PBE predicts that V3OsB4 [Pmm2] has a shear modulus G of 169 GPa and an E of 424 GPa. r²SCAN predicts that VN [I41md] has a shear modulus G of 290.3 GPa and an E of 685 GPa. When VN (NaCl type, Fm-3m) is measured, the shear modulus is 142 GPa. When VN (cubic, Fm-3m) is measured, the Young's modulus is 380 GPa (298 K). r²SCAN gives O₇Tl₂U₂ [C2/m, monoclinic] a shear modulus G of 16 GPa and an E of 43 GPa. r²SCAN predicts that elpasolite (dipotassium sodium hexafluoroaluminate) has a shear modulus G of 33.7 GPa and an E of 84 GPa. r²SCAN gives IrAsTe [P213] a shear modulus G of 102 GPa and an E of 250 GPa. r²SCAN predicts that Ni₃P₂SiW₃ [P6̄2m, hexagonal] has a shear modulus G of 105.1 GPa and an E of 279 GPa. r2SCAN+rVV10 gives MgN₄V₂ [P3̄m1, trigonal] a shear modulus G of 70.3 GPa and an E of 182 GPa. r²SCAN predicts that YNiSn [P-62m] has a shear modulus G of 58 GPa and an E of 147 GPa.